Simulation summary

monoclinic hafnium oxide [P2_1/c], lutetium–vacancy defect pair (Lu(Hf)–V(O)), on the O site with 3 Hf neighbours at a mean 2.08 Å, net spin 0 μB at charge -1 and 1 μB at charge -2 by DD-r²SCAN (remark: the pair isn't bound at some charges; such values missed their lab check) => vertical electron photoionization energy of the defect in charge state -2 1.35 eV